Simulation summary

formula, space group, system, functional, remark, result
huntite-type YAl3B4O12, -, -, r²SCAN, doubtful, electron band mass 2.65 m₀
SrPtBr6, R-3, on the lattice of SrNiBr6, PBE0-1/3, -, calculated direct band gap 3.849 eV
Ta5Mo3N8, "Amm2, No. 38", -, r2SCAN+SOC, -, average volume per atom 10 Å³/atom
Li2HgSiS2Se2, "Aem2, No. 39", -, PET-OMat-S (machine-learned potential), -, G_Hill 15.40 GPa; VRH Young's modulus 40.08 GPa; highest Γ-point phonon frequency of the simulation cell 517.0 1/cm; energy difference ΔE with respect to the Fmm2 ordered configuration 3.743 meV/atom; isotropic Poisson ratio (VRH) 0.301; longitudinal wave velocity of the polycrystalline aggregate 3.609 km s⁻¹
Mg2BeZn2Te5, "I-4m2, No. 119", -1.6% strain applied along the [110] axis, r²SCAN, -, average volume per atom 29 Å³/atom
Fe4PtPd, F-43m, spins parallel, WC, -, total magnetic moment per atom 1.7 Bohr magnetons per atom
V4MnRu, "P4/mmm, No. 123", shear strain of +1.5% between the [100] and [001] directions, PET-MAD-S 1.6 (machine-learned potential), -, energy difference ΔE with respect to the unstrained lattice 0.728 meV/atom; shear stress τ 1.190 GPa
Pt3TiTeSe7, P3m1, at 1 GPa, HSE06, -, calculated energy gap 0.0 eV